First-principles data

Crystal; System; Method; Remark; Effective polar phonon frequency [cm^-1]
tetragonal (P42/nmc) HfO₂ co-doped with 6.25 at.% Sc and 6.25 at.% P (cation basis); stress-free, one quasi-random Hf28Sc2P2O64 cell; r2SCAN+rVV10; "the tetragonal cell is distorted, and is tetragonal only on average; the cell is held, and may deform if free"; 213
tetragonal P42/nmc Hf₀.₅Zr₀.₅O₂ with Pr substituting 18.8% of the cation sites and charge-compensating vacancies on 4.69% of the O sites; stress-free, one quasi-random Hf13Zr13Pr6O61 cell; r2SCAN+rVV10; "the tetragonal cell is distorted, and is tetragonal only on average; the cell is held, and may deform if free; nearer to cubic than to tetragonal"; 242
tetragonal (P42/nmc) HfO₂ co-doped with 9.38 at.% Sc and 9.38 at.% V (cation basis); stress-free, one quasi-random Hf26Sc3V3O64 cell; r2SCAN+rVV10; "the tetragonal cell is distorted, and is tetragonal only on average; the cell is held, and may deform if free"; 215